{"formula": "NiAgCu3Al2", "sg": "Cm, #8", "xc": "BEEF-vdW", "remark": "doubtful: it relaxed to a cell whose proportions differ from the given one's by over 8%", "formation energy [eV/atom]": -0.2}
{"formula": "Y2SnS", "sg": "R-3m, #166", "case": "fixed Y2GeS cell", "xc": "hybrid DFT (HSE06)", "lowest optical phonon at the zone centre (negative if imaginary) [cm⁻¹]": 141.0}
{"formula": "RuIr3O8", "sg": "R-3, #148", "xc": "DFT (PBEsol)", "phonon-limited resistivity at 300 K [μΩ cm]": 22}
{"formula": "YGaAl2N4", "sg": "P-42m, #111", "xc": "PET-MAD-S 1.6 (machine-learned potential)", "remark": "without LO-TO splitting", "highest zone-center phonon frequency [cm-1]": 731}